Calculated properties

Task: estimate the DFT-HSE06 result for AgAlSSe(011) in I2₁2₁2₁, #24 (Ag-terminated, with Se beneath, from the bulk band edges).
Answer: VBM depth below vacuum 6.32 eV

Q: What does DFT-HSE06 give for Al on Hf's site next to Y on Hf's site in HfZrO4 in Pc (an ordered alloy) (remark: the host may rearrange around Al_Hf–Y_Hf(0))?
A: The binding energy of the complex for neutral pair from neutral constituents (energy released on pairing) is 1.34 eV.

Q: What does DFT-HSE06 give for interstitial H in NaAgZnF4 in Imma?
A: The (+/-) transition level above the valence band is 2.99 eV and the (+/-) transition level below the conduction band is 0.79 eV.

Task: estimate the DFT-r2SCAN result for C₇Y₄(001) in P2₁/c, #14 (Y-terminated, with Y beneath).
Answer: workfunction 3.51 eV

Task: estimate the DFT-r2SCAN result for the (10-11) surface of La2MgGeO6 in R-3 (ending in half a plane of Mg over O).
Answer: theoretical surface band gap 2.88 eV

Task: estimate the r2SCAN+rVV10 with HSE06 band edges result for lead replacing bismuth (PbBi) in BiScTe₃ in R3m, #160.
Answer: (0/-) acceptor level above the valence band 0.01 eV and (0/-) acceptor level below the conduction band 1.28 eV

Task: estimate the r2SCAN+rVV10 with HSE06 band edges result for aluminum replacing magnesium (AlMg) in Ba₂Bi₂Mg in Cmc2₁, #36 (optimal growth conditions for forming the defect).
Answer: formation energy ΔEf with the Fermi level at the center of the bandgap 0.37 eV

Q: What does r2SCAN with HSE06 band edges give for tin on the zinc site (SnZn) in AsP₃Sn₂Zn₂ in C2, #5?
A: The PL FWHM (300 K, hole capture, initial charge +1) is 0.31 eV.